tetragonal RbCuF4 in P4/mbm by PBE -> theoretical smallest valence-to-conduction band separation at the same k-point 0.26 eV